Simulation summary

With PBEsol, we obtain for a substitutional In impurity at the Ga site in Ni2GaGeO6 in R3 (1/4 substitution) a density of electronic states g(E) within roughly 0.4 eV on either side of the Fermi level of 0.258 states/eV per atom, a near-E_F spin polarization of 65.80 %, a M_tot per cell of 12 Bohr magnetons and a maximum site-projected spin moment of 1.268 Bohr magnetons.
With HSE06, we obtain for a substitutional Br impurity at the S site in Pd3S in Cmcm (1/8 substitution) a density of electronic states g(E) within roughly 0.4 eV on either side of the Fermi level of 0.314 states/eV per atom.
Calculations on the neutral Ru vacancy in MgRu2Sn2 in P4/mbm (30 atoms per supercell) with HSE06 yield a density of electronic states g(E) within roughly 0.4 eV on either side of the Fermi level of 0.275 states/eV per atom.
Calculations on MgTaRuCo in F-43m with PBEsol yield a density of electronic states g(E) within roughly 0.4 eV on either side of the Fermi level of 0.311 states/eV per atom.
Calculations on the neutral Cu vacancy in Ca5Cu2Cd in I4/mcm (32 atoms per supercell) with r2SCAN yield a density of electronic states g(E) within roughly 0.4 eV on either side of the Fermi level of 0.704 states/eV per atom.
With LDA, we obtain for the neutral Ru vacancy in RuAgO3 in Pmmm (30 atoms per supercell) a density of electronic states g(E) within roughly 0.4 eV on either side of the Fermi level of 0.516 states/eV per atom.
With HSE03, we obtain for Lu substituting for Y (next to 6 S) in Y6Se2S3 in C2/m (1 in 18) a density of electronic states g(E) within roughly 0.4 eV on either side of the Fermi level of 0.525 states/eV per atom.
Calculations on D022 NbAl3 in I4/mmm with HSE03 yield a density of electronic states g(E) within roughly 0.4 eV on either side of the Fermi level of 0.132 states/eV per atom.